[SOGGA11] CoNi5 (P2/m), biaxial ε_∥ = +1%, (100) plane: density of states within about 0.2 eV of the Fermi level = 1.672 states/eV per atom, spin polarisation near the Fermi level = -77.95 %, largest spin moment on one atom = 1.770 μB, energy relative to the unstrained cell = 0.830 meV/atom, mean in-plane stress, positive in tension = 3.005 GPa
[HSE06 hybrid DFT] TlAu2Sb (P4/mmm): density of states within about 0.2 eV of the Fermi level = 0.363 states/eV per atom, mean Fermi velocity = 11.00 10⁵ m/s
[BLYP] Ba2BiPbS6 (P4/mmm): density of states within about 0.2 eV of the Fermi level = 0.802 states/eV per atom
[SOGGA] Y4AgAuZn2 (Pmm2): density of states within about 0.2 eV of the Fermi level = 0.750 states/eV per atom